DFT results

* the reaction Ru(cymene)(tmm)* → Ru(tmm)* + cymene* on Ru(0001) precovered with 1.9 tmm per nm², 1.59 nm² cell, cymene: p-cymene, tmm: trimethylenemethane: r²SCAN+rVV10//rev-vdW-DF2 (remark: the same calculation in rev-vdW-DF2 missed its lab check on clean surfaces' barriers; DFT didn't follow the whole path; it binds differently on the clean surface; the clean surface's value is doubtful) ETS(covered) − ETS(clean), both relative to the gas phase 1.61 eV
* NH3* + F* → NH2* + HF* on Mo(321) (10.8 F/nm² precoverage), periodic surface cell of 1.11 square nanometres: optB88-vdW//rev-vdW-DF2 (remark: the same calculation in rev-vdW-DF2 missed its lab check on clean surfaces' barriers; it binds differently on the clean surface) ETS(covered) − ETS(clean), both relative to the gas phase 1.36 eV